Computed values

crystal  space group  system  method  remark  result
La$_3$Si$_2$O$_8$Cl  C2/c, monoclinic  holes  r2SCAN with spin–orbit coupling  The holes are so heavy that they may hop rather than move in bands, which the calculation assumes  Seebeck coefficient at 600 K (doping 1e+18 per cm³) 788 μV/K; Seebeck coefficient at 600 K (doping 1e+19 per cm³) 589 μV/K; Seebeck coefficient at 600 K (doping 1e+20 per cm³) 391 μV/K; Seebeck coefficient at 600 K (doping 1e+21 per cm³) 193 μV/K
Sr$_4$SnSe$_5$  I4, tetragonal  electrons  r2SCAN with spin–orbit coupling  -  Seebeck coefficient at 600 K (doping 1e+18 per cm³) -678 μV/K; Seebeck coefficient at 600 K (doping 1e+19 per cm³) -480 μV/K; Seebeck coefficient at 600 K (doping 1e+20 per cm³) -280 μV/K; Seebeck coefficient at 600 K (doping 1e+21 per cm³) -78 μV/K
La$_2$ScSbO$_7$  Imma, orthorhombic  electrons  r2SCAN with spin–orbit coupling  -  Seebeck coefficient at 600 K (doping 1e+18 per cm³) -522 μV/K; Seebeck coefficient at 600 K (doping 1e+19 per cm³) -326 μV/K; Seebeck coefficient at 600 K (doping 1e+20 per cm³) -147 μV/K; Seebeck coefficient at 600 K (doping 1e+21 per cm³) -39 μV/K
CaAgP$_3$O$_9$  P$\bar{1}$, triclinic  holes  HSE06 with spin–orbit coupling  The holes are so heavy that they may hop rather than move in bands, which the calculation assumes  Seebeck coefficient at 600 K (doping 1e+18 per cm³) 749 μV/K; Seebeck coefficient at 600 K (doping 1e+19 per cm³) 550 μV/K; Seebeck coefficient at 600 K (doping 1e+20 per cm³) 352 μV/K; Seebeck coefficient at 600 K (doping 1e+21 per cm³) 149 μV/K
KGeON  Pca21  holes  HSE06 with spin–orbit coupling  -  Seebeck coefficient at 600 K (doping 1e+18 per cm³) 744 μV/K; Seebeck coefficient at 600 K (doping 1e+19 per cm³) 546 μV/K; Seebeck coefficient at 600 K (doping 1e+20 per cm³) 349 μV/K; Seebeck coefficient at 600 K (doping 1e+21 per cm³) 169 μV/K
Na$_2$CuP  Cmcm, orthorhombic  electrons  HSE06 with spin–orbit coupling  -  Seebeck coefficient at 600 K (doping 1e+18 per cm³) -506 μV/K; Seebeck coefficient at 600 K (doping 1e+19 per cm³) -313 μV/K; Seebeck coefficient at 600 K (doping 1e+20 per cm³) -157 μV/K; Seebeck coefficient at 600 K (doping 1e+21 per cm³) -61 μV/K
Bi$_2$OF$_4$  C2/c, monoclinic  electrons  r2SCAN with spin–orbit coupling  -  Seebeck coefficient at 600 K (doping 1e+18 per cm³) -704 μV/K; Seebeck coefficient at 600 K (doping 1e+19 per cm³) -506 μV/K; Seebeck coefficient at 600 K (doping 1e+20 per cm³) -309 μV/K; Seebeck coefficient at 600 K (doping 1e+21 per cm³) -121 μV/K
ordered CdTe$_{0.5}$Se$_{0.5}$  P$\bar{4}$m2, tetragonal  holes  HSE06 with spin–orbit coupling  -  Seebeck coefficient at 600 K (doping 1e+18 per cm³) 558 μV/K; Seebeck coefficient at 600 K (doping 1e+19 per cm³) 364 μV/K; Seebeck coefficient at 600 K (doping 1e+20 per cm³) 191 μV/K; Seebeck coefficient at 600 K (doping 1e+21 per cm³) 71 μV/K
SrMgGe$_2$O$_6$  C2/c, monoclinic  electrons  r2SCAN with spin–orbit coupling  -  Seebeck coefficient at 600 K (doping 1e+18 per cm³) -466 μV/K; Seebeck coefficient at 600 K (doping 1e+19 per cm³) -271 μV/K; Seebeck coefficient at 600 K (doping 1e+20 per cm³) -105 μV/K
PbZrO3  Cm  holes  HSE06 with spin–orbit coupling  -  Seebeck coefficient at 600 K (doping 1e+18 per cm³) 610 μV/K; Seebeck coefficient at 600 K (doping 1e+19 per cm³) 414 μV/K; Seebeck coefficient at 600 K (doping 1e+20 per cm³) 234 μV/K; Seebeck coefficient at 600 K (doping 1e+21 per cm³) 103 μV/K
ZnInAsSe  R3m, rhombohedral  holes  r2SCAN with spin–orbit coupling  The undoped crystal's own electrons and holes change the coefficient by 10 μV/K or more up to 10¹⁹ per cm³ at 900 K, and the second set's often at heavier doping and lower temperature too. Those values hang on the gap, and on giving electrons and holes the same relaxation time. r2SCAN usually makes a gap too narrow. HSE06 gives these bands a gap of 0.90 eV  Seebeck coefficient at 600 K (doping 1e+18 per cm³) 499 μV/K; Seebeck coefficient at 600 K (doping 1e+19 per cm³) 316 μV/K; Seebeck coefficient at 600 K (doping 1e+20 per cm³) 167 μV/K; Seebeck coefficient at 600 K (doping 1e+21 per cm³) 66 μV/K
CdC$_5$ONH$_5$Cl$_2$  C2/c, monoclinic  electrons  r2SCAN with spin–orbit coupling  -  Seebeck coefficient at 600 K (doping 1e+18 per cm³) -738 μV/K; Seebeck coefficient at 600 K (doping 1e+19 per cm³) -539 μV/K; Seebeck coefficient at 600 K (doping 1e+20 per cm³) -340 μV/K; Seebeck coefficient at 600 K (doping 1e+21 per cm³) -134 μV/K